Simulation summary

r2SCAN+rVV10 gives the reaction N-GaMe2* + NH3 + NH3 → N-GaMe(NH2)* + CH4 + NH3 (co-reactant's ligand exchange; following N-H* + GaMe3 → N-GaMe2* + CH4; the grafted Ga is bonded to one N and one NH2 of the surface) on β-Si₃N₄(0001) slab with 6.0 NH₂ and 6.0 NH surface sites per nm² (in-plane supercell area of 1.50 nm²) a lower limit of the transition-state imaginary vibrational frequency of 1101 cm⁻¹.
r2SCAN+rVV10 gives the reaction NH3(g) + Cl* → NH2* + HCl(g) (exchange with a surface group; the molecule's H atom bonds to the surface group's Cl atom, and the rest of the molecule stays on the surface) at a surface Al atom on otherwise clean AlN(10-10) surface (H adsorbed on a neighboring N atom, simulation cell of 1.23 nm²) (remark: so low a frequency is only rough) a lower limit of the transition-state imaginary vibrational frequency of 131 cm⁻¹.